Calculated properties

CaZn₂Ge₂ (#139), r2SCAN structure by DFT (PBEsol) -> mean Fermi velocity 7.51 ×10⁵ m/s